Calculated properties

crystal	space group	system	theory	remark	result
pre-reaction complex of the gas-phase protolysis W(NH2)3Cl3 + NH3 → W(NH2)4Cl2 + HCl	-	spin multiplicity 1	ωB97M-V//ωB97X-D3(BJ)	not checked against measurements	enthalpy minus the summed enthalpies of the isolated reactants, all at 298 K -36.0 kJ/mol
bixbyite indium sesquioxide	-	defect pair of an O vacancy and a Ga substitutional on In, lowest-energy structure taken separately for each charge	HSE06	not checked against measurements	variation in defect formation energy with Fermi level at the top of the valence band, charge state +2, isotropic volume change of -1.5% -81 meV; variation in defect formation energy with Fermi level at the top of the valence band, charge state +2, isotropic volume change of +1.5% 70 meV; formation energy shift for q = +2 at E_F = E_V under -2% in-plane biaxial strain on (001), energetically preferred orientation -78 meV; formation energy shift for q = +2 at E_F = E_V under +2% in-plane biaxial strain on (001), energetically preferred orientation 127 meV; formation enthalpy change of the defect in charge state +2 with uniaxial loading along [110] to -1% strain, preferred orientation, Fermi energy at the valence-band edge -38 meV; formation enthalpy change of the defect in charge state +2 with uniaxial loading along [110] to +1% strain, preferred orientation, Fermi energy at the valence-band edge -5 meV
interstitial C near the interface of amorphous Al2O3 on amorphous InGaZn4O7	-	1.8 Å into the amorphous InGaZn4O7 from interface 1, bonded to 3 O at charge +4, bonded to 1 O + 2 Zn at charge 0	r²SCAN	one site in one model; one charge is only metastable; not converged with the cell's size; its depth differs with its charge; the same calculation in HSE06 missed its lab check	E_t − E_v (+2/+1), a-InGaZn4O7 2.85 eV
aqueous cleavage of the Zn-O bond of Zn(OH)(H2O)2-OGa(OH)2(H2O) (a cluster model of an oxide of In, Ga, Zn or Sn, such as IGZO or ITO) by HF with H3O⁺	-	extra explicit H2O: 3, etchant: 1 mol/L, preassociated, pathway: metal binds incoming ligand first	ωB97M-V/SMD//B3LYP-D4	this method missed its lab check; the metal has fewer neighbors than in many solids, so may react far more easily than its film; the metal may hold too few waters; ωB97M-V's barriers on metals are below measured ones; forms with a further bridge, which can be much lower, were left out	in vacuo electronic energy contribution to the free energy of activation at 25 °C -0.2 kJ/mol; ΔΔG‡_solv (continuum model, 25 °C) 22.6 kJ/mol; ZPE contribution to ΔG‡ at 25 °C 3.8 kJ/mol
H3PO4-assisted Si-O hydrolysis step in aqueous etching of SiO2 (modeled by the Si(OSiH3)2Cl-OSiH3 cluster)	-	with 3 extra explicit water molecules and 1 M etchant, via an associative route	r2SCAN-D4/SMD//B3LYP-D4	this method missed its lab check; a structure keeps a stray imaginary mode	ΔG(TS2, 2 H transfers) vs. separated reactants at 25 °C 58.1 kJ/mol
O-site F in amorphous In-Zn mixed oxide ([In]:[Zn] = 5:1)	-	mean value over the sites	HSE06 (relaxed in HSE06)	a learned potential made the glass; not checked against measurements; the sites that gave a value needn't be typical; some of the neutral vacancies are shallow in r2SCAN, and may ionise in a larger cell	Fermi level, counted upwards from the conduction band minimum, at which the ion takes two electrons and parts into a neutral O vacancy and a distant ion (charge +1) 1.09 eV
α-cristobalite SiO2 (101) with silanol number α_OH = 4.9 nm⁻² (single silanols)	-	surface O atom (bonded to Si, and to Sb of the adsorbate; 0.4 Å below the adsorbate-free surface's top heavy atom) beside the adsorbed product of the step O-SbBr2* + H2O → O-SbBr(OH)* + HBr (earlier: SbBr3 binds at O-H and loses Br as HBr), coverage = 0.61/nm2	HSE06 ΔSCF on r2SCAN+rVV10 geometries	its lab check passed, but had no case like this; the product may have lower forms; less sure, as electrons probably drifted into a level that the hole pulls down	binding energy E_b of the oxygen 1s level with respect to the vacuum level of the surface without adsorbates (calibrated to one measured line) 537.40 eV; O 1s chemical shift referenced to the substrate's own O 1s line -0.55 eV
underdense amorphous InGaZnO4 of density 5.24 g/cm³	-	Zn atom (bonded to 5 O; to 4 O without the defect; 3.78 Å from the defect) at an O vacancy holding one H (charge -1; as H on metal; the missing O was bonded to 2 In and 1 Zn; nearest metals In at 1.5 Å, In at 1.8 Å, Zn at 2.1 Å, Ga at 3.3 Å and Zn at 3.5 Å)	r²SCAN	such values missed their lab check; a learned potential made the glass; it may ionize in a larger cell; metals trap two of the electrons, and in HSE06 such forms are almost never as stable as charge +1	⁶⁷Zn NMR quadrupolar coupling parameter C_Q -21.1 MHz; asymmetry η_Q of the quadrupole coupling tensor 0.67
orthorhombic hafnium disilicide (HfSi2)	Cmcm	unsupported 1.89-nm-thick nanosheet with (110) faces, made, 32-layer slab, Si-terminated on both sides, outermost Si–Si interlayer spacing 0.38 Å before relaxation	PBEsol on rescaled r2SCAN geometries	not checked against measurements	energy ΔE above the bulk crystal at T = 0 K with diamond-phase Si as the reservoir for atoms in excess of stoichiometry 0.182 eV per atom; 0 K surface excess energy per nominal area with a diamond-cubic silicon reservoir for off-stoichiometric atoms 1.72 J/m²
hydroxyl-terminated monoclinic HfO2(-111) with 2.3 terminal and 2.3 bridged OH per nm²	-	band of the Hf-O stretch of O bonded to Hf and Si (the higher in wavenumber of 2 such; one mode per cell) at the reacting site after the step O-H* + SiH3(NSi2H6) → O-SiH3* + disilazane, cell area 1.3 nm²	r2SCAN+rVV10	the product may have lower forms	average interatomic distance in the bonds that stretch 2.029 Å; Cartesian spring constant between the bonded atoms along the internuclear axis 11.4 eV/Å²; contribution of the assigned motion to the band 51 %
(OH + H)/Si(100)-(2×1) (one pair per dimer, all OH on one side of the row)	-	surface Si atom (bonded to H and 3 Si; 2.9 Å below the adsorbate-free surface's top heavy atom) beside reacted HI (split into I (on Si) and H (on Si)), coverage = 0.85/nm2	HSE06 ΔSCF on r2SCAN+rVV10 geometries	its lab check passed, but had no case like this; the surface is metastable, as it has a lower form; other products may be lower	binding energy E_b of the silicon 2p3/2 level with respect to the vacuum level of the surface without adsorbates (calibrated to one measured line) 103.68 eV; Si 2p3/2 chemical shift referenced to the substrate's own Si 2p3/2 line 0.00 eV
bare Al(111)	-	ordered monolayer of the carboxylic acid C7H6O2 (R-COOH → RCOO* + ½ H2, R = phenyl)	optB88-vdW on rev-vdW-DF2 geometries	this kind of calculation missed its lab check	grafting density giving the lowest per-molecule energy (of 3.63, 4.15 and 4.84) 4.84 molecules/nm²